Calculated properties

Compound; Space group; Theory; Nearest-neighbour Pt–Te distance [Å]; Shortest Rb–Rb bond length [Å]
Rb2Pt3Te4; Fmmm; r2SCAN+rVV10; 2.63; 3.59